DFT results

When LiRhZnSn (F-43m) is calculated with RPBE, the H adsorption energy (RPBE) is -0.11 eV. We ran DFT-r2SCAN on HfTaB2C (R3m) and found that its crystal density is 12.55 g cm⁻³, its energy above the convex hull of competing phases is 56 meV atom⁻¹, its cohesive energy (E_coh) is 7.73 eV atom⁻¹ and its density of states at the Fermi energy is 0.33 per eV per atom. When the (100) surface of Pb2OIF (Cmme) (against: water) is calculated with band alignment in G0W0 (on r2SCAN's bands) (remark: about 0.9 eV less on a face of like energy), the ionization energy (G0W0) is 7.71 eV, the G0W0 electron affinity is 4.21 eV and the O₂/H₂O redox energy at pH 7 relative to the G0W0 quasiparticle VBM is 2.46 eV. We ran DFT-r2SCAN on Sc5Hf4N6 (R-3m) and found that its bulk elastic modulus is 178 GPa. We ran DFT-r2SCAN on Zr36Ni11N12I (Pmm2) and found that its computed bandgap is 0.00 eV. We ran a fit to the RPA's screening (on r2SCAN's bands) on SrPbIn2Ge8N14 (P-4) and found that its range-separation parameter of the model dielectric function is 1.39 Å⁻¹. When GdAg8Hg15BeB7Se32 (P2) is calculated with DFT-HSE06, the computed bandgap is 0.86 eV. We ran DFT-HSE06 on PbAs2O6 (P-31m) and found that its computed bandgap is 4.03 eV. We ran DFT-r2SCAN on GaRhSiO5 (Pnnm) and found that its cell volume per atom is 11.8 Å3/atom. When RaAg2GeS4 (Ama2) is calculated with r2SCAN+rVV10, the ΔH_f is -0.89 eV atom⁻¹. When MnTiO4 (Cmmm) is calculated with DFT-r2SCAN, the bulk elastic modulus is 244 GPa. We ran DFT-r2SCAN on V3AlC2 (P63/mmc) and found that its cell volume per atom is 10.9 Å3/atom. We ran DFT-PBEsol on RhIr4 (I4/m) and found that its crystal density is 20.79 g cm⁻³, its energy above the convex hull of competing phases is 0 meV atom⁻¹ and its density of states at the Fermi energy is 1.00 per eV per atom. When InSn4Te2 (R-3m) is calculated with DFT-r2SCAN, the magnetization M is 0.00 μ_B/atom. When Li2HgCl4 (Fd-3m) is calculated with r2SCAN+rVV10, the crystal density is 3.94 g cm⁻³, the energy above the convex hull of competing phases is 24 meV atom⁻¹ and the cohesive energy (E_coh) is 2.87 eV atom⁻¹. When Bi5Ti2Ta15Nb2O54 (P1) is calculated with r2SCANh, the crystal density is 8.38 g cm⁻³ and the energy above the convex hull of competing phases is 41 meV atom⁻¹.